Simulation summary

binary-encounter-Bethe (BEB) theory on Hartree-Fock orbitals with an ωB97M-V threshold predicts that gaseous PbOF2 (name: difluorooxolead) (remark: not checked against measurements; too low, as an outer core shell is left out) has a total electron-impact ionization cross section at 12 eV of 0.111 Å², a total electron-impact ionization cross section at 15 eV of 0.569 Å², a total electron-impact ionization cross section at 20 eV of 1.67 Å² and a total electron-impact ionization cross section at 30 eV of 3.78 Å².
binary-encounter-Bethe (BEB) theory on G0W0 levels//ωB97X-D3(BJ) predicts that gaseous GaBr3 (name: gallium tribromide) (remark: not checked against measurements) has a total electron-impact ionization cross section at 12 eV of 0.469 Å², a total electron-impact ionization cross section at 15 eV of 3.05 Å², a total electron-impact ionization cross section at 20 eV of 6.96 Å², a total electron-impact ionization cross section at 30 eV of 11.5 Å², a total electron-impact ionization cross section at 50 eV of 14.6 Å² and a total electron-impact ionization cross section at 70 eV of 14.9 Å².
binary-encounter-Bethe (BEB) theory on G0W0 levels//ωB97X-D3(BJ) gives gaseous BiBr3 (name: bismuth tribromide) (remark: not checked against measurements) a total electron-impact ionization cross section at 12 eV of 1.21 Å², a total electron-impact ionization cross section at 15 eV of 4.65 Å², a total electron-impact ionization cross section at 20 eV of 9.28 Å², a total electron-impact ionization cross section at 30 eV of 14.6 Å², a total electron-impact ionization cross section at 50 eV of 17.8 Å² and a total electron-impact ionization cross section at 70 eV of 17.6 Å².
binary-encounter-Bethe (BEB) theory on G0W0 levels//ωB97X-D3(BJ) gives gaseous ZrH2Cl2 (name: dichlorodihydridozirconium) (remark: not checked against measurements) a total electron-impact ionization cross section at 12 eV of 0.123 Å², a total electron-impact ionization cross section at 15 eV of 1.91 Å², a total electron-impact ionization cross section at 20 eV of 5.13 Å², a total electron-impact ionization cross section at 30 eV of 8.98 Å², a total electron-impact ionization cross section at 50 eV of 11.7 Å² and a total electron-impact ionization cross section at 70 eV of 12.1 Å².